First-principles data

## Fe3Ta in P4/mmm
r²SCAN results
bulk modulus B: 183 GPa

## PtS4Sb2 in I4cm
r2SCAN+rVV10 results
theoretical E_gap: 0.00 eV